DFT results

According to HSE06, BeAlAsPo (R3m) has a calculated minimum direct band gap of 2.07 eV.
At the r2SCAN level, As5Cd2Ga4InS5Zn3 (Pmm2) shows a V/N of 22.8 Å³/atom.
At the HSE06 level, NaO2Ta (P63/mmc) (temperature: 300) shows a maximum directional lattice thermal conductivity κ_lat at T = 300 K (BTE with HSE06 force constants) of 68.32 W/mK, a Tr(κL)/3 of the isotope-pure crystal at 300 K from the phonon Boltzmann equation with HSE06 of 47.81 W/mK, a HSE06-BTE ratio of four-phonon to total scattering for heat-conducting modes at T = 300 K of 6.9 %, a phonon mean-free-path at a normalised accumulated thermal conductivity of 0.5 at 300 K (Peierls–Boltzmann equation, HSE06) of 74.1 nm, a lattice thermal conductivity along the a axis at 300 K from the Boltzmann transport equation with HSE06 of 68.32 W/mK and a HSE06-BTE κl ∥ b at 300 K of 68.32 W/mK.
At the Boltzmann equation in PET-OMat, on a structure that the potential relaxed and DFT didn't level, Mg3VO4 (Pm-3m) (temperature: 300) (remark: without scattering by spins) shows an average κL at 300 K (MLIP, BTE) of 26.98 W/mK, a largest eigenvalue of the κl tensor at 300 K (MLIP + BTE) of 26.98 W/mK, a lattice thermal conductivity along the least conductive direction at 300 K (BTE, machine-learned potential) of 26.98 W/mK, a ratio of maximum to minimum directional lattice thermal conductivity at 300 K from the Boltzmann transport equation with a machine learning interatomic potential of 1.00, a κL,avg (300 K, isotopically pure, BTE, MLIP) of 28.03 W/mK and a MLIP lattice thermal conductivity in the a direction at 300 K from the phonon BTE of 26.98 W/mK.
At the r²SCAN, for the best-conducting or the mean polarisation level, FO2W (P3121) shows an Epl of the lowest plasmon mode (best-conducting or average polarization) of 2.70 eV.
At the r²SCAN+rVV10 level, Bi8Cu3LiTe2 (R-3m) shows an E_form of -0.09 eV/atom.
At the r2SCAN level, LiMg2GaTe4 (I-42m) shows an E_form of -0.89 eV/atom.
According to HSEsol, As2Be2Mg (P-3m1) has a calculated minimum direct band gap of 3.21 eV, a calculated SOC-corrected band gap of 0.82 eV, a mass density of 4.10 g/cm3 and a signed distance to the hull of all other phases (positive above) of -59 meV/atom.
At the r2SCAN level, InLuS2 (R-3m) shows a shear modulus of 28 GPa and a modulus of elasticity of 70 GPa.
At the r²SCAN+rVV10 level, CdHg3S4 (I-42m) shows an E_form of -0.34 eV/atom.
According to r2SCAN, Bi2CCa6 (Fm-3m) has a bulk elastic modulus of 36 GPa.
According to HSE06, LiN5Si3Zn (P21) has a magnetic moment of 0.00 μ_B/atom.
According to r²SCAN's bands fitted to HSE06's (with spin-orbit coupling), hexagonal perovskite BaNiO3 (temperature: 900, bands: hse06, carriers: electrons, doping: 19) has a bandgap of the input band structure (HSE06 with SOC) of 3.20 eV.
According to HSE06, Ag3Au5S4 (R-3m) has a calculated minimum direct band gap of 1.50 eV.
At the r2SCAN level, the (211) facet of BeNi2Si (Fm-3m) (without spin polarization) shows a specific surface energy of 2.12 J/m2.
According to r2SCAN, AuCuSi3 (Pmma) (without spin polarization) has an E_form of 0.05 eV/atom.